Compound; Symmetry; System; Theory; Remark; Result
CuMgOF2; P2/m; -; r2SCAN; -; magnetic moment per atom 0.00 Bohr magnetons per atom
Sn-Bi compound Sn3Bi2; R-3m; -; r2SCAN+rVV10; -; ΔE_f 0.05 eV atom⁻¹
vanadium oxide V3O4; C2/c; -; r2SCAN+U; -; "calculated density 4.72 g/cm^3; decomposition energy ΔE_d (compound minus competing phases) 23 meV/atom"
PbSi6; P21/m; -; r2SCAN; -; "calculated density 4.00 g/cm^3; decomposition energy ΔE_d (compound minus competing phases) 30 meV/atom; energy of cohesion 4.37 eV atom⁻¹; D(E_F) 0.09 per eV per atom"
BiMoS3; P3; -; r2SCAN+rVV10; -; "calculated density 5.87 g/cm^3; decomposition energy ΔE_d (compound minus competing phases) 45 meV/atom; energy of cohesion 4.26 eV atom⁻¹; D(E_F) 0.11 per eV per atom"
Ti-Au compound TiAu6; C2/m; -; r2SCAN; -; "calculated density 16.90 g/cm^3; decomposition energy ΔE_d (compound minus competing phases) 57 meV/atom; energy of cohesion 3.76 eV atom⁻¹; D(E_F) 0.47 per eV per atom"
cesium silver molybdenum sulfide CsAgMoS4; P2; (100) face; r2SCAN+rVV10; may be polar; E_surf 0.25 J/m^2
lutetium cobalt oxide LuCoO3; P63cm; -; r2SCAN+U; -; ΔE_f -2.51 eV atom⁻¹
barium copper scandium sulfide BaCuScS3; Cmcm; -; r2SCAN; -; "reaction energy for loss of solid sulfur 1.52 eV per S atom; first-step mass loss due to S release 4.7 %"
barium yttrium tin selenide BaY2SnSe6; Pmn21; -; r2SCAN; -; magnetic moment per atom 0.00 Bohr magnetons per atom
cobalt hafnium tin oxide Co2HfSnO6; R3; -; r2SCAN+U+rVV10; -; calculated minimum direct band gap 2.94 eV
La3Mn2N6; I4/mmm; -; PBEsol; -; "calculated density 7.09 g/cm^3; decomposition energy ΔE_d (compound minus competing phases) 36 meV/atom; D(E_F) 0.43 per eV per atom"
copper antimonide Cu3Sb2; P4/nmm; -; r2SCAN+rVV10; -; calculated VBM–CBM gap 0.00 eV
HfIrSiTe6; P312; -; r2SCAN+rVV10; -; ΔE_f -0.34 eV atom⁻¹
Ba3NF3; P21/m; (100) face; r2SCAN; -; E_surf 0.26 J/m^2
Nd-Fe-Ga compound Nd6Fe2Ga; Immm; (010) face; r2SCAN; -; E_surf 0.97 J/m^2